Computed values

SeBr3 (Cm), lattice parameters set to TeBr3 values; GLLB-SC (remark: doubtful); harmonic mean of the directional hole effective masses 3.465 m0
tungsten molybdenum oxide WMoO6 (P3m1); DFT (PBEsol); harmonic mean of the directional hole effective masses 1.921 m0
thallium gallium fluoride TlGaF6 (R-3); TASK (remark: doubtful); harmonic mean of the directional hole effective masses 2.875 m0
rubidium tantalum bromide RbTaBr6 (R-3m); DFT (r2SCAN) (remark: doubtful: two programs disagree under PBEsol); harmonic mean of the directional hole effective masses 1.395 m0